Fe2CoNi4 (space group R3m) / GGA-PBEsol / heat of formation 0.01 eV/atom
Al$_{2}$Nb$_{3}$C (space group P4$_{1}$32) / r²SCAN / heat of formation -0.58 eV/atom
Nb$_{2}$Se$_{3}$ (space group P3m1) / rMS-RPBEl (remark: doubtful: it includes the strain energy of another functional's geometry) / heat of formation -0.74 eV/atom
Al$_{3}$PtRhRu (space group Amm2) / LDA (remark: doubtful: it includes the strain energy of another functional's geometry) / heat of formation -0.99 eV/atom
Mo$_{2}$Hf$_{2}$C$_{3}$Si (space group P3m1) / r²SCAN / heat of formation -0.53 eV/atom
Zn$_{2}$HgSSe$_{2}$ (space group Cm) / GGA-PBEsol / heat of formation -0.54 eV/atom
AlSb (aluminum antimonide) (space group P4$_{2}$/mnm) / r²SCAN / heat of formation -0.19 eV/atom; vs expt.: AlSb (F-43m): formation enthalpy -50.4 kJ/mol (298 K)
NbTaPtTe$_{6}$ (space group Cm) / rVV10 / heat of formation -0.30 eV/atom
Rb4CaCdSn2 (space group #12) / SG4 / heat of formation -0.13 eV/atom
Zn$_{4}$Si$_{3}$GeO$_{12}$ (space group R3) / r²SCAN / heat of formation -2.11 eV/atom
Sn$_{2}$Ir$_{2}$Ce (space group P4/nmm) / HSE06 (remark: doubtful: it includes the strain energy of another functional's geometry) / heat of formation -0.86 eV/atom
Ni$_{8}$BC$_{3}$ (space group P422) / GGA-PBEsol / heat of formation 0.23 eV/atom